Simulation summary

Formula & Symmetry & Case & experiment & Functional & Remark & Result \\
\hline
CaAuCuSi2 & F222 & - & - & mBEEF & - & V/N 17.3 Å^3/atom \\
Al2PAs & P3m1 & at 2 GPa & - & PET-MAD-S 1.6 (machine-learned potential) & - & V/N 21.2 Å^3/atom \\
WC-type VN & P-6m2 & - & VN (NaCl type, Fm-3m): band gap 0 eV (a metal, no gap) & HSEsol & - & theoretical band gap 0.00 eV \\
TiMoPtNi & Pmmm & - & - & PET-OMat-S (machine-learned potential) & - & frequency of the lowest Γ-point optical mode (negative values denote imaginary frequencies) 108.2 1/cm \\
HfZr3P4 & Pm-3m & - & - & r²SCAN+rVV10+SOC & - & electronic density of states near the Fermi level (within about 0.2 eV) 0.395 states/eV per atom \\
ZnGeO3 & R32 & - & - & DFT-PBEsol & without LO-TO splitting & highest Γ-point phonon frequency 685 1/cm \\
K2AuCoO4 & Pm & - & - & DFT-PBEsol & - & maximum site-projected spin moment 1.454 Bohr magnetons \\
L12 Fe3Ga & Pm-3m & - & - & optB86b-vdW & - & ΔH_f -0.13 eV atom⁻¹ \\
CrIr & Pmma & - & - & DFT-PBEsol & - & frequency of the lowest Γ-point optical mode (negative values denote imaginary frequencies) 107.7 1/cm \\
CdB2 & P6/mmm & - & - & BEEF-vdW & doubtful: it relaxed to a cell whose proportions differ from the given one's by over 8% & V/N 11.6 Å^3/atom \\
TiHf2 & Cmmm & - & - & r²SCAN+SOC & - & ΔH_f 0.15 eV atom⁻¹ \\
ordered In0.25Al0.75P0.75As0.25 & P3m1 & - & - & r²SCAN50 & - & theoretical band gap 4.28 eV \\
BaLa2SnO6 & R3 & - & - & DFT-PBEsol & - & static dielectric constant 18.9 \\
1T-HfSe2 & P-3m1 & +0.8% uniaxial strain along [1-100] & - & DFT (LDA) & without LO-TO splitting & highest Γ-point phonon frequency 219 1/cm \\
Zn3Ag & Cmmm & - & - & PET-OMAD-S (machine-learned potential) & - & V/N 14.6 Å^3/atom \\
CaCN2 & P63/mmc & - & - & TASK & - & theoretical band gap 5.27 eV \\
Nb3Mo & Cmcm & - & - & DFT-r2SCAN & - & theoretical band gap 0.00 eV \\
ordered Cd0.5Zn0.5Se0.5Te0.5 & I212121 & P = 4 GPa & - & DD-r²SCANH & - & theoretical band gap 2.05 eV \\
CsAsN2 & Fd-3m & - & - & DFT-PBEsol & doubtful: two programs disagree under PBEsol; without LO-TO splitting & highest Γ-point phonon frequency 1094 1/cm \\
Sr3InO & Pm-3m & - & - & DFT (LDA) & without LO-TO splitting & highest Γ-point phonon frequency 250 1/cm \\
BTe & Fmm2 & - & - & PBEsol+D3(BJ) & - & frequency of the lowest Γ-point optical mode (negative values denote imaginary frequencies) 83.17 1/cm \\
ordered Mg0.75Zn0.25O & R-3m & - & - & DFT-r2SCAN & - & ΔH_f -2.67 eV atom⁻¹ \\
Ti3VRh2Pt2 & Fmmm & - & - & DFT-HSE06 & not the ground state; doubtful & electronic density of states near the Fermi level (within about 0.4 eV) 0.677 states/eV per atom; maximum phonon frequency at Γ (simulation cell) 325.6 1/cm; formation energy referenced to the P4/mmm phases of V2RhPt and Ti2RhPt 13.68 meV/atom \\
SiO2 & Cc & +0.8% biaxial strain in the (010) plane & - & mBEEF & - & energy relative to the unstrained structure 0.221 meV/atom; avg. in-plane stress (+ = tension) 0.786 GPa \\